With r2SCAN+U fit to orders, we obtain for Fe5 Mg1 O24 V6 (P-1) (transition: Curie) a Curie-Weiss temperature by the fit to orders of -89 K.